First-principles data

## YScN2 (space group I41/amd, #141), (001)-oriented surface, 7.0 Å thick
DFT-LDA results
electron affinity: 3.44 eV

## V2CdBr6, nanosheet
vdW-DF-cx results
electron affinity: 3.32 eV

## Ag2TlAsS4 (space group I222, #23), (010)-oriented surface, 6.8 Å thick
SCAN+rVV10 results
electron affinity: 3.89 eV

## ZrS2I2 (space group P-1, #2), nanosheet, 2L
HSE06+D3 results
electron affinity: 4.34 eV

## CoFCl (space group P21/m), sheet, 1 layer
r²SCAN+rVV10 results
electron affinity: 5.05 eV

## lapieite (CuNiSbS3), (010)-oriented surface, 7.4 Å thick
r²SCAN+SOC results
electron affinity: 5.21 eV

## SrTlO2Br (space group P21/m), (010) surface, 8.7 Å film
HSE03 results
electron affinity: 3.04 eV

## cotunnite (PbCl2), (110)-oriented surface, 5.4 Å thick
HSE results
electron affinity: 2.76 eV